{"formula": "Hf3ZrRu2", "sg": "P4/mmm", "xc": "r2SCAN meta-GGA", "density of states at the Fermi level with spin-orbit coupling [per eV per atom]": 0.60, "E_coh with spin-orbit coupling [eV atom⁻¹]": 6.53}
{"formula": "CsKNpCl6", "sg": "P-31c", "xc": "r2SCAN+rVV10", "V/N [Å^3/atom]": 33.9}
{"formula": "SrAgW2O8 (strontium silver tungsten oxide)", "sg": "#2", "xc": "r2SCAN meta-GGA", "incompressibility [GPa]": 69}
{"formula": "RbAmO2", "sg": "R-3m", "xc": "r2SCAN shifted to the HSE06 gap", "refractive index for 589 nm light polarised normal to the c axis": 2.51, "refractive index for 589 nm light polarised parallel to the c-axis": 1.96}
{"formula": "CaLa3Y2Se6 (calcium lanthanum yttrium selenide)", "sg": "#12", "xc": "r2SCAN+rVV10", "electron occupation of the 5d subshell per lanthanum atom": 2.2, "electron occupation of the 4f subshell per lanthanum atom": 0.2, "band center ε_4f − E_F of occupied La states [eV]": -2.42, "electron occupation of the 4d subshell per yttrium atom": 2.1, "electron occupation of the 4p subshell per selenium atom": 4.6, "band center ε_4p − E_F of occupied Se states [eV]": -4.68}
{"formula": "SrAu2Se2 (strontium gold selenide)", "sg": "#141", "xc": "r2SCAN+rVV10", "electric field gradient V_zz at Sr [×10²¹ V/m²]": 2.38, "EFG asymmetry parameter η at the Sr site": 0.00, "modulus of the strontium nuclear quadrupole coupling e²Qq/h [MHz]": 17.6, "highest zero-field quadrupole resonance frequency of the Sr nuclei [MHz]": 2.93, "electric field gradient V_zz at Se [×10²¹ V/m²]": -19.8, "EFG asymmetry parameter η at the Se site": 0.29}
{"formula": "TmHg3", "sg": "P63/mmc", "xc": "r2SCAN meta-GGA", "G [GPa]": 16.9, "Young's modulus [GPa]": 47.1, "Poisson's ratio": 0.39, "ρ [g/cm³]": 14.1, "bulk modulus under hydrostatic loading [GPa]": 72.5, "A^U": 0.90}
{"formula": "La4PtN2Te2", "sg": "#12", "xc": "r2SCAN + spin-orbit coupling", "VB spin splitting [meV]": 0.00, "valence-band linear Rashba/Dresselhaus spin-splitting coefficient [eV Å]": 0.00, "spin-orbit-induced spin splitting in the conduction band [meV]": 0.00, "conduction band spin splitting parameter α_c [eV Å]": 0.00}